According to r2SCAN+rVV10, BaCu2P4 [Fddd] has an electric field gradient V<sub>zz</sub> at the Cu site of 1.56 10²¹ V/m², a Cu quadrupolar asymmetry parameter η<sub>Q</sub> of 0.52, a ⁶³Cu NQR frequency of 4.32 MHz and a quadrupolar coupling constant C<sub>Q</sub> of copper-63 of 8.29 MHz. According to DFT (r2SCAN), Cs2CuP [Cmcm] (element: Cu) has an electric field gradient V<sub>zz</sub> at the Cu site of -10.76 10²¹ V/m², a Cu quadrupolar asymmetry parameter η<sub>Q</sub> of 0.16, a quadrupolar coupling constant C<sub>Q</sub> of copper-63 of 57.25 MHz and a ⁶³Cu NQR frequency of 28.75 MHz. According to r2SCAN+rVV10, HfTiCu [I4mm] (element: Cu) has an electric field gradient V<sub>zz</sub> at the Cu site of -4.26 10²¹ V/m², a Cu quadrupolar asymmetry parameter η<sub>Q</sub> of 0.00, a quadrupolar coupling constant C<sub>Q</sub> of copper-63 of 22.68 MHz and a ⁶³Cu NQR frequency of 11.34 MHz. According to r2SCAN+rVV10, Rb<sub>2</sub>NaCuS<sub>2</sub> [Ibam, orthorhombic] has an electric field gradient V<sub>zz</sub> at the Cu site of -10.31 10²¹ V/m², a Cu quadrupolar asymmetry parameter η<sub>Q</sub> of 0.50, a ⁶³Cu NQR frequency of 28.56 MHz and a quadrupolar coupling constant C<sub>Q</sub> of copper-63 of 54.86 MHz. According to r2SCAN+rVV10, Cs<sub>2</sub>RbCuS<sub>2</sub> [C2/c, monoclinic] has an electric field gradient V<sub>zz</sub> at the Cu site of -11.34 10²¹ V/m², a Cu quadrupolar asymmetry parameter η<sub>Q</sub> of 0.02, a ⁶³Cu NQR frequency of 30.16 MHz and a quadrupolar coupling constant C<sub>Q</sub> of copper-63 of 60.31 MHz.